First-principles data

YAlO3 (Imma)
functional: PBEsol0
computed minimum vertical band gap: 6.703 eV

ordered Si0.5Ge0.125Sn0.375 (Cm), +2.4% biaxial strain in the (001) plane, other dimensions held
functional: PET-OMat-S (machine-learned potential)
strain energy: 11.62 meV/atom
average in-plane normal stress (+ tensile, − compressive): 2.797 GPa

Ti2CrN3 (P-3m1)
functional: MACE-MPA-0 (machine-learned potential)
Voigt–Reuss–Hill shear modulus: 131.9 GPa
E_Hill: 335.1 GPa
C11: 429.4 GPa
C12: 163.8 GPa
C13: 159.3 GPa
C33: 372.8 GPa

MgZn3Te4 (Amm2)
functional: PBEsol
V/N: 29 Å³/atom

TaNb2AsO10 (Pm), at 4 GPa
functional: PBEsol
remark: doubtful: the gap is so narrow that the bands may be inverted
hole effective mass (harmonic mean over directions): 1.763 mₑ

SrCaPI (Pmm2), at 3 GPa
functional: MACE-MPA-0 (machine-learned potential)
V/N: 39 Å³/atom

InGa2P3 (P3m1), -3% uniaxial strain along [0001]
functional: HSE06@PBE
computed E_gap: 1.7 eV

wurtzite SiGe (P63mc)
functional: MACE-MPA-0 (machine-learned potential)
V/N: 22 Å³/atom

WS2, sheet, on the lattice of WSe2
functional: PBE
nearest-neighbor distance averaged over all atoms: 2.451 angstrom
separation of the outermost nuclei along the surface normal: 3.054 angstrom
average distance from the S site to its 3 nearest neighbors: 2.451 angstrom

Hf2TiC3 (P-3m1)
functional: PBEsol
V/N: 11 Å³/atom

VOSe (Cmmm), -3.6% uniaxial strain along [100], other dimensions held
functional: PBEsol
magnetization M: 0.3 μB per atom

Na3AuO (Pm-3m)
functional: PBEsol
formation energy per atom: -0.8 eV/atom